Simulation summary

crystal & system & theory & remark & transition level above valence band of diamond (0/-1) [eV] \\
\hline
C dangling bond back-bonded to three C atoms near the SiO2/diamond(111) interface & 0.9 Å into the diamond from interface 2 & TASK & one site in one model; the same calculation in HSE06 failed its lab check on Si and SiC & 2.39 \\